First-principles data

## a free-standing (100) film of 6 cation layers cut from antipolar orthorhombic (Pbca) HfO2, indexed on a 10.0 × 5.2 × 5.0 Å cell, 1×2 cell, bare
LDA on r²SCAN+rVV10 geometries results
remark: not checked against measurements
surface energy per unit area (mean of both faces): 2.19 J m⁻²
E_rel (reference: bulk monoclinic P21/c): 627.1 meV per cation
bulk energy of the parent phase with respect to monoclinic P21/c bulk: 28.9 meV per cation
absolute vacuum-level difference between the two surfaces: 0.03 eV